MgCu2-type NpNi₂; DFT (r2SCAN); mass density 13.18 g/cm3; energy above the lowest-energy combination of other phases -35 meV atom⁻¹; cohesive energy 4.86 eV/atom; density of states at the Fermi level 0.49 per eV per atom
cubic K₃AlF₆; r2SCAN+rVV10; mass density 2.80 g/cm3; energy above the lowest-energy combination of other phases 22 meV atom⁻¹; cohesive energy 4.64 eV/atom